Calculated properties

formula	case	theory	remark	core-level Si 2p3/2 binding energy (from the vacuum level of the adsorbate-free surface, calibrated to one measured line) [eV]	core-level Si 2p3/2 binding-energy shift (relative to the substrate's own line) [eV]
bare Si(100), with buckled dimers (p(2×2))	surface Si atom (bonded to 3 Si, and to Cl of the adsorbate; 0.5 Å below the adsorbate-free surface's top heavy atom) beside intact adsorbed SiMe3Cl, coverage 0.85 per nm²	PBEsol ΔSCF on r2SCAN+rVV10 geometries	its lab check passed, but had no case like this; at best metastable, as a reacted form is lower	105.08	0.74